First-principles data

Formula; Symmetry; System; Functional; Result
HgCd3Te4; Fmm2, #42; -; HSE06; longest Cd–neighbour distance in the first coordination sphere 2.842 Å
AgCdGaTe2Se; Cc; +3% biaxial strain in the (100) plane; HSE06; "longest Cd–neighbour distance in the first coordination sphere 2.945 Å; εzz (z normal to the (100) plane) -2.197 %"
HgCd2Mg2Te5; Cm, #8; (001) plane strained biaxially by +2%; r2SCAN; "longest Cd–neighbour distance in the first coordination sphere 2.862 Å; εzz (z normal to the (001) plane) -2.330 %"
Mg2Cd3S3Se2; Imm2; -1% uniaxial strain along [001]; HSE06; "longest Cd–neighbour distance in the first coordination sphere 2.641 Å; mean transverse strain ε_trans 0.406 %"
CdHgZn3Se5; Imm2; +2% biaxial strain in the (001) plane; r2SCAN; "longest Cd–neighbour distance in the first coordination sphere 2.648 Å; εzz (z normal to the (001) plane) -2.611 %"
Al4CdSbAs3Se; Pm, #6; (100) plane strained biaxially by +0.75%; HSE06; "longest Cd–neighbour distance in the first coordination sphere 2.760 Å; εzz (z normal to the (100) plane) -0.454 %"
MgHg3CdSe5; Imm2, #44; P = 3 GPa; r2SCAN; "longest Cd–neighbour distance in the first coordination sphere 2.613 Å; volume change -5.141 %"
Ca2CdPBi; Cmc21, #36; ε_[100] = -2.25%, uniaxial; HSE06; "longest Cd–neighbour distance in the first coordination sphere 2.855 Å; mean transverse strain ε_trans 0.630 %"
Be4CdS3Te2; Imm2, #44; -; HSE06; longest Cd–neighbour distance in the first coordination sphere 2.759 Å
HgMgCd4Se4Te2; Pmm2, #25; P = 6 GPa; HSE06; "longest Cd–neighbour distance in the first coordination sphere 2.722 Å; volume change -9.847 %"
GaCdPd10As2; Pmmm, #47; -; r2SCAN; longest Cd–neighbour distance in the first coordination sphere 2.890 Å
Cd3STe2; Imm2, #44; (001) plane strained biaxially by -2%; r2SCAN; "longest Cd–neighbour distance in the first coordination sphere 2.824 Å; εzz (z normal to the (001) plane) 2.794 %"
CdClI; P21/m; +1.2% uniaxial strain along [001]; HSE06+D3; "longest Cd–neighbour distance in the first coordination sphere 2.982 Å; mean transverse strain ε_trans -0.379 %"
Hg4CdSe2Te3; C2/m, #12; P = 1.5 GPa; r2SCAN; "longest Cd–neighbour distance in the first coordination sphere 2.912 Å; volume change -2.915 %"
Hg2Cd2S3Se; Pm, #6; (010) plane strained biaxially by -2.25%; HSE06; "longest Cd–neighbour distance in the first coordination sphere 2.630 Å; εzz (z normal to the (010) plane) 2.245 %"
Cd2Cu2Ba2Te5; P1, #1; P = 0.5 GPa; HSE06; "longest Cd–neighbour distance in the first coordination sphere 3.110 Å; volume change -1.631 %"
wurtz-stannite CdCu2SiS4; -; -; HSE06; longest Cd–neighbour distance in the first coordination sphere 2.566 Å